Simulation summary

Task: estimate the DFT (r2SCAN) result for tetragonal Al3CuP2Se2 [#115].
Answer: rms displacement at 298 K (Cu, c) 0.128 Å, rms displacement at 298 K (Cu, perpendicular to c) 0.127 Å, rms displacement at 298 K (Al, c) 0.090 Å, rms displacement at 298 K (Al, perpendicular to c) 0.087 Å, rms displacement at 298 K (P, c) 0.084 Å and rms displacement at 298 K (P, perpendicular to c) 0.081 Å

Task: estimate the DFT (r2SCAN) result for rhombohedral Al2ScCON [#166].
Answer: rms displacement at 298 K (Sc, c) 0.088 Å, rms displacement at 298 K (Sc, perpendicular to c) 0.056 Å, rms displacement at 298 K (Al, c) 0.061 Å, rms displacement at 298 K (Al, perpendicular to c) 0.057 Å, rms displacement at 298 K (C, c) 0.072 Å and rms displacement at 298 K (C, perpendicular to c) 0.057 Å

Q: What does DFT (r2SCAN) give for tetragonal GaInZnS4 [#82]?
A: The rms displacement at 298 K (Zn, c) is 0.115 Å, the rms displacement at 298 K (Zn, perpendicular to c) is 0.109 Å, the rms displacement at 298 K (In, c) is 0.110 Å, the rms displacement at 298 K (In, perpendicular to c) is 0.100 Å, the rms displacement at 298 K (Ga, c) is 0.093 Å and the rms displacement at 298 K (Ga, perpendicular to c) is 0.107 Å.

Q: What does r2SCAN+U give for SrLaNiRuO6 [Pc]?
A: The rms displacement at 298 K (Sr, a) is 0.080 Å, the rms displacement at 298 K (Sr, b) is 0.083 Å, the rms displacement at 298 K (Sr, c) is 0.078 Å, the rms displacement at 298 K (La, a) is 0.076 Å, the rms displacement at 298 K (La, b) is 0.079 Å and the rms displacement at 298 K (La, c) is 0.074 Å.

Q: What does r2SCAN+U give for α-iron(II) sulphate [#63]?
A: The rms displacement at 298 K (O, a) is 0.095 Å, the rms displacement at 298 K (O, b) is 0.097 Å and the rms displacement at 298 K (O, c) is 0.097 Å.

Task: estimate the r2SCAN+rVV10 result for monoclinic CuSr2Cl6 [#14].
Answer: rms displacement at 298 K (Cl, a) 0.137 Å, rms displacement at 298 K (Cl, b) 0.135 Å and rms displacement at 298 K (Cl, c) 0.125 Å

Q: What does DFT (r2SCAN) give for orthorhombic Nb2ZrC2 [#71]?
A: The rms displacement at 298 K (C, a) is 0.059 Å, the rms displacement at 298 K (C, b) is 0.059 Å and the rms displacement at 298 K (C, c) is 0.063 Å.

Q: What does DFT (r2SCAN) give for Ba5(BO3)3(CN) [C2221]?
A: The rms displacement at 298 K (N, a) is 0.174 Å, the rms displacement at 298 K (N, b) is 0.168 Å and the rms displacement at 298 K (N, c) is 0.188 Å.

Task: estimate the DFT (r2SCAN) result for triclinic BeLiBO3 [#2].
Answer: rms displacement at 298 K (Li, a) 0.093 Å, rms displacement at 298 K (Li, b) 0.098 Å, rms displacement at 298 K (Li, c) 0.116 Å, rms displacement at 298 K (Be, a) 0.073 Å, rms displacement at 298 K (Be, b) 0.072 Å and rms displacement at 298 K (Be, c) 0.093 Å

Task: estimate the DFT (r2SCAN) result for trigonal InScCu2O4 [#164].
Answer: rms displacement at 298 K (Cu, c) 0.067 Å, rms displacement at 298 K (Cu, perpendicular to c) 0.133 Å, rms displacement at 298 K (Sc, c) 0.092 Å, rms displacement at 298 K (Sc, perpendicular to c) 0.066 Å, rms displacement at 298 K (In, c) 0.089 Å and rms displacement at 298 K (In, perpendicular to c) 0.065 Å

Task: estimate the DFT (r2SCAN) result for TiAl2 [Cmmm].
Answer: rms displacement at 298 K (Ti, a) 0.065 Å, rms displacement at 298 K (Ti, b) 0.062 Å, rms displacement at 298 K (Ti, c) 0.066 Å, rms displacement at 298 K (Al, a) 0.071 Å, rms displacement at 298 K (Al, b) 0.072 Å and rms displacement at 298 K (Al, c) 0.072 Å

Task: estimate the DFT (r2SCAN) result for orthorhombic MoIn2Ba3O9 [#71].
Answer: rms displacement at 298 K (Ba, a) 0.085 Å, rms displacement at 298 K (Ba, b) 0.084 Å, rms displacement at 298 K (Ba, c) 0.085 Å, rms displacement at 298 K (In, a) 0.060 Å, rms displacement at 298 K (In, b) 0.061 Å and rms displacement at 298 K (In, c) 0.060 Å

Q: What does DFT (r2SCAN) give for tetragonal CoLaGe [#129]?
A: The rms displacement at 298 K (La, c) is 0.085 Å, the rms displacement at 298 K (La, perpendicular to c) is 0.083 Å, the rms displacement at 298 K (Co, c) is 0.096 Å, the rms displacement at 298 K (Co, perpendicular to c) is 0.084 Å, the rms displacement at 298 K (Ge, c) is 0.091 Å and the rms displacement at 298 K (Ge, perpendicular to c) is 0.080 Å.

Task: estimate the DFT (r2SCAN) result for CuMnAsS4 [Imma].
Answer: rms displacement at 298 K (As, a) 0.094 Å, rms displacement at 298 K (As, b) 0.130 Å, rms displacement at 298 K (As, c) 0.094 Å, rms displacement at 298 K (S, a) 0.095 Å, rms displacement at 298 K (S, b) 0.095 Å and rms displacement at 298 K (S, c) 0.090 Å

Q: What does r2SCAN+U give for orthorhombic NiAg2F4 [#55]?
A: The rms displacement at 298 K (F, a) is 0.118 Å, the rms displacement at 298 K (F, b) is 0.130 Å and the rms displacement at 298 K (F, c) is 0.118 Å.

Q: What does DFT (r2SCAN) give for monoclinic CuCaP2O7 [#14]?
A: The rms displacement at 298 K (Ca, a) is 0.084 Å, the rms displacement at 298 K (Ca, b) is 0.094 Å, the rms displacement at 298 K (Ca, c) is 0.094 Å, the rms displacement at 298 K (Cu, a) is 0.085 Å, the rms displacement at 298 K (Cu, b) is 0.076 Å and the rms displacement at 298 K (Cu, c) is 0.075 Å.